Simulation summary

When YHf2N3 (P-3m1) is calculated with MVS, the density of states within about 0.2 eV of the Fermi level is 0.233 states/eV per atom.